DFT results

Q: What does r2SCAN give for Ir2TiMg (space group Fm-3m, #225)?
A: The rigidity modulus is 126 GPa and the E-modulus is 317 GPa.

Q: What does r2SCAN give for YAlGe (space group Cmcm)?
A: The rigidity modulus is 62 GPa and the E-modulus is 150 GPa.

Task: estimate the PBEsol result for RhDy2Li (space group Fm-3m, #225).
Answer: rigidity modulus 31 GPa and E-modulus 83 GPa

Q: What does r2SCAN+rVV10 give for sulvanite-type TaCu3Se4?
A: The rigidity modulus is 26 GPa and the E-modulus is 64 GPa.

Q: What does r2SCAN+rVV10 give for Fe3RuS8 (space group P2/m)?
A: The rigidity modulus is 131 GPa and the E-modulus is 311 GPa.

Task: estimate the r2SCAN result for Ir2Hf3Dy (space group Pmc2_1, #26).
Answer: rigidity modulus 42 GPa and E-modulus 115 GPa

Task: estimate the r2SCAN result for Y2CaO4 (space group Fd-3m, #227).
Answer: rigidity modulus 49 GPa and E-modulus 131 GPa

Task: estimate the r2SCAN result for CaSiTeO6 (space group P6322).
Answer: rigidity modulus 62 GPa and E-modulus 160 GPa

Q: What does r2SCAN give for PdLi2Si (space group P6_3/mmc, #194)?
A: The rigidity modulus is 13 GPa and the E-modulus is 37 GPa.

Q: What does r2SCAN+rVV10 give for K2Al4GeSiAs2 (space group P3m1)?
A: The rigidity modulus is 32 GPa and the E-modulus is 78 GPa.

Q: What does r2SCAN give for CeLaSrN3 (space group P3m1, #156)?
A: The rigidity modulus is 53 GPa and the E-modulus is 138 GPa.

Q: What does r2SCAN give for LiWN2 (space group P63/mmc)?
A: The rigidity modulus is 92 GPa and the E-modulus is 236 GPa.